Simulation summary

At the a mean-field microkinetic model on optB88-vdW//rev-vdW-DF2 (worse than guessing on published processes) level, the Ir(C2H4)2Cp/N2H4 thermal ALD process for Ir on Ir(211) (doses: 10 Pa for 2 s then 100 Pa for 10 s, with 5 s purges) (remark: this model missed its lab check; every site acts as a step edge in the model; the precursor already loosens a ligand as it lands; the model has no sink for the precursor's carbon, so any that stays limits growth; self-limited growth) shows a net areal density of Ir atoms added per cycle at 400 °C of 3.1 atoms/nm².